| compound | symmetry | method | ΔEf [eV atom⁻¹] |
|---|---|---|---|
| Os3Ir4CeO12 | P-1, #2 | r²SCAN+U | -0.95 |
| Co3Li5O8 | F222, #22 | r²SCAN+U | -1.65 |
| KCsGeF6 | P6_3mc, #186 | r2SCAN | -3.00 |
| Pb3Cs4P4S15 | P1, #1 | r2SCAN | -0.81 |
| BaSrO2 | P4/mmm | r²SCANh | -2.81 |
| GaAc3O6 | P2_1/c, #14 | HSE06 | -2.93 |
| CrGd3O6 | R-3, #148 | r²SCAN+U | -3.45 |
| Li2ZnGe | F-43m | PBE | -0.33 |
| TlLi5O4 | I-42m, #121 | r²SCANh | -1.66 |
| TiAgLaO4 | P4/nmm, #129 | r2SCAN | -2.81 |
| Ga4Zr | I4/mmm, #139 | PBE | -0.36 |
| W2HgCl6 | Fm-3m, #225 | r²SCAN+rVV10 | -0.53 |